InAgS2O8 (C2/m) by MACE-MPA-0 (machine-learned potential) → VRH shear modulus G 17.50 GPa, E_VRH 45.72 GPa, maximum phonon frequency at Γ (simulation cell) 1174 cm^-1, VRH Poisson's ratio 0.306, longitudinal sound speed in the polycrystalline material 4.001 km s⁻¹, polycrystalline shear wave velocity 2.115 km s⁻¹